crystal & space group & functional & result \\
\hline
tristrontium aluminate & I4/mmm, no. 139 & r²SCAN & depth of the hole polaron level 1.00 eV; EST(h⁺) 0.24 eV \\
HfSnO4 & Cmmm, no. 65 & r²SCAN & depth of the hole polaron level 1.39 eV; EST(h⁺) 0.29 eV; depth of the self-trapped hole level on O 1.39 eV \\
Rb2MgCl4 & I4/mmm & r2SCAN+rVV10 & depth of the hole polaron level 2.60 eV; EST(h⁺) 0.91 eV; hole hopping activation energy Ea 0.226 eV \\
DyHfF7 & P21, no. 4 & r²SCAN & depth of the hole polaron level 4.41 eV; EST(h⁺) 2.07 eV; hole hopping activation energy Ea 0.04 eV \\
hafnium(IV) oxide & P42/nmc, no. 137 & r²SCAN & depth of the hole polaron level 2.12 eV; EST(h⁺) 0.58 eV; depth of the self-trapped hole level on O 2.12 eV \\
Ba4Nb2O9 & P63/m, no. 176 & r²SCAN & depth of the hole polaron level 2.45 eV; EST(h⁺) 0.913 eV \\
CNSOF5 & P-1, no. 2 & r2SCAN+rVV10 & depth of the hole polaron level 1.43 eV; EST(h⁺) 0.633 eV \\
Cs3HTe2 & P21/c & r2SCAN+rVV10 & depth of the hole polaron level 0.61 eV; EST(h⁺) 0.21 eV \\